DFT results

Formula  Space group  Functional  Magnetic moment per atom [Bohr magnetons per atom]  measured
Fe2 N1  P-1  r2SCAN meta-GGA  1.05  Fe2 N1 (ζ, Pbcn): saturation moment per atom = 0.033 μB (0 K)
KTlS  P21/m  r²SCAN+rVV10  0.00  -
Co1 Fe4  Cmmm  r2SCAN meta-GGA  2.47  -
Na4Ba3P4  Immm  r²SCAN+rVV10  0.00  -
cubic CdS  F-43m  HSE06 hybrid DFT  0.00  -
Ag2 Be1 Sn1 Te4  I-42m  r2SCAN meta-GGA  0.00  -
Al4CO4  Cmc21  SCAN  0.00  -
As2 Mo1 Ti1  Pmc2_1  r2SCAN meta-GGA  0.00  -